- InAg5 (R32, #155): DFT (r2SCAN) ΔH_f -0.04 eV atom⁻¹
- TlPuSn2Br8 (P-1): r2SCAN+U ΔH_f -1.21 eV atom⁻¹
- Ni2AgK3F9 (C2/m, #12): r2SCAN+U ΔH_f -2.45 eV atom⁻¹
- Fe2Ta (P6_3/mmc, #194): DFT (r2SCAN) ΔH_f -0.08 eV atom⁻¹ [lab value: formation enthalpy = -13.8 kcal/mol (298 K)]
- Mn4MgO8 (Pc, #7): r2SCAN+U ΔH_f -2.06 eV atom⁻¹
- HgCu2I3Cl (Cm, #8): r2SCAN+rVV10 ΔH_f -0.35 eV atom⁻¹
- CaMnOS (Pnma): DFT (r2SCAN) ΔH_f -2.21 eV atom⁻¹
- Mo4TaS10 (P1, #1): r2SCAN+rVV10 ΔH_f -1.03 eV atom⁻¹
- PtSc2Si3 (Fmmm, #69): DFT (r2SCAN) ΔH_f -0.92 eV atom⁻¹
- Np3CoTl2O12 (P-1, #2): r2SCAN+U ΔH_f -2.19 eV atom⁻¹
- RuFr2Br6 (Fm-3m, #225): r2SCAN+rVV10 ΔH_f -1.19 eV atom⁻¹
- MnV3Se6 (R3): DFT (r2SCAN) ΔH_f -0.91 eV atom⁻¹